Simulation summary

| formula | space group | system | functional | remark | A_iso(¹⁷⁷Hf) [MHz] | ¹⁷⁷Hf dipolar HFC A_dip (A∥ = A_iso + 2A_dip) [MHz] |
|---|---|---|---|---|---|---|
| monoclinic HfO2 | P21/c | Sr on Hf's site next to interstitial Cu, charge +2, spin 1/2, about C1 symmetry, nucleus: Hf with 7 O at 2.02 to 2.29 Å, 3.93 Å from the atom with the most spin | r2SCAN on HSE06 geometries | the isotropic part lacks core polarization | 4.55 | 3.17 |